Computed values

- HfTa3Si2C6 (P3m1): r²SCAN calculated VBM–CBM gap 0.0 eV
- GaAl4N5 (I-4), +3% uniaxial strain along [110]: PBEsol+D3(BJ) calculated VBM–CBM gap 3.1 eV
- C13H12N2O2 (#2), under biaxial strain of +2.4% in the (001) plane: rVV10 calculated VBM–CBM gap 2.2 eV
- TaPtSi (Pnma), +0.75% biaxial strain in the (001) plane: HSE12 calculated VBM–CBM gap 0.0 eV